clean W(110) surface, C atom (in C4H10Ga; bonded to 3 H and C; C-C 1.53 Å) of reacted GaEt3 (split into C4H10Ga (on W) and C2H5 (on W)), coverage 0.88 per nm²
functional: r2SCAN+rVV10
remark: other products may be lower
C–H bond length: 1.09 angstrom
height along the surface normal, measured from the adsorbate-free slab's topmost heavy atom: 4.2 angstrom

SiC (space group F-43m), extrinsic stacking fault on (111), repeated every 48 Å
functional: r²SCAN
remark: not checked against measurements; a shift away from the gap comes only from the repetition; not converged with the faults' spacing
calculated BGN: 0.013 eV
VBM shift relative to the perfect crystal: 0.053 eV
conduction-band-edge shift with respect to the defect-free crystal, ΔE_CBM: 0.040 eV

zinc-blende InSb (space group F-43m), Ta on In's site
functional: DD-RSH-CAM
remark: this method missed its lab check
maximum stable charge state: 1 e
lower end of the stable charge-state range: 0.00 e

homogeneous gas reaction IrF6 + H → IrF5 + HF (abstraction by H)
functional: ωB97M-V//ωB97X-D3(BJ)
remark: spin-contaminated
ratio of the Eckart tunneling-corrected to the uncorrected rate constant for the highest TS at 100 °C: 1.1
ratio of the Eckart tunneling-corrected to the uncorrected rate constant for the highest TS at 200 °C: 1.1
ratio of the Eckart tunneling-corrected to the uncorrected rate constant for the highest TS at 300 °C: 1
ratio of the Eckart tunneling-corrected to the uncorrected rate constant for the highest TS at 400 °C: 1